Simulation summary

r2SCAN+rVV10 predicts that the reaction O-H* + Ru(EtCp)2 → O-Ru(EtCp)* + EtCpH (Ru(EtCp)2 = bis(ethylcyclopentadienyl)ruthenium) at a full inhibitor layer of bis(dimethylamino)dimethylsilane (bound by SiMe2(NMe2)2 + H* → SiC4H12N* + C2H7N; 0.7 per nm²) on methylated amorphous SiO2 (a model of SiOCH), with 2.8 Si-CH3 and 1.4 OH per nm² (1.45 nm² cell) (remark: an unconfirmed saddle; one patch of a glass that a learned potential made; the slab may have a lower form) has a H–C distance between the reacting atoms in the transition state of 1.35 Å, a Ru–O distance between the reacting atoms in the transition state of 2.15 Å, an O–H distance between the reacting atoms in the transition state of 1.25 Å, a shortest reacting Ru–C distance at the TS (of 5) of 2.16 Å and a r_TS(Ru–C), longest of 5 reacting contacts of 3.07 Å.